Simulation summary

Ca2HgF6 in Immm | PET-MAD-S 1.6 (machine-learned potential) | Hill shear modulus 35.07 GPa | E_Hill 93.09 GPa | Poisson's ratio (Hill) 0.327 | longitudinal sound velocity vl (polycrystalline) 5.082 km/s | shear sound speed (polycrystalline) 2.575 km/s | Debye temperature from elastic wave velocities 358.5 K
ordered Hf0.5Zr0.5Ag in P4mm | PET-OMAD-S (machine-learned potential) | Hill shear modulus 50.06 GPa | E_Hill 131.3 GPa | C11 149.9 GPa | C12 111.0 GPa | C13 91.35 GPa | C33 159.9 GPa